{"formula": "SiOCH model surface of methylated a-SiO2 (2.8 Si-CH3/nm², 1.4 OH/nm²)", "case": "CF3C2H4SH adsorbed, supercell area of 1.45 nm²", "xc": "transition-state theory on r2SCAN+rVV10", "remark": "not checked against measurements; one patch of a glass that a learned potential made; the slab may have a lower form", "activation energy for molecular desorption from the Arrhenius equation at 250 °C [eV]": 0.62, "log10 of the pre-exponential for desorption of the adsorbed molecule without reaction, in s⁻¹, at 250 °C": 17.3, "log10[k_des,mol (s⁻¹)] at 150 °C": 9.9, "log10[k_des,mol (s⁻¹)] at 250 °C": 11.3, "log10[k_des,mol (s⁻¹)] at 350 °C": 12.3, "log10[k_des,mol (s⁻¹)] at 450 °C": 13.0}